{"formula": "interstitial H in amorphous InGaZnO4 (cooled at 270 K/ps)", "case": "charge -1, with H bonded to Zn at 1.61 Å, In at 2.08 Å, and 2.63 Å from the nearest O", "xc": "r2SCAN", "remark": "a learned potential made the glass; this method's wavenumbers just missed their lab check", "harmonic ν_max of H [cm^-1]": 1571, "net atomic charge of H from Bader analysis [e]": -0.46}
{"formula": "hydrogen-occupied oxygen vacancy (one H) in a-In-Ga-Zn-O, metal atomic ratio In:Ga:Zn = 1:1:4", "case": "two H–Zn bonds (1.64 Å, 1.73 Å), first O neighbour of H at 2.80 Å, defect in the +1 charge state", "xc": "r2SCAN", "remark": "a learned potential made the glass; this method's wavenumbers just missed their lab check", "harmonic ν_max of H [cm^-1]": 1518, "net atomic charge of H from Bader analysis [e]": -0.43}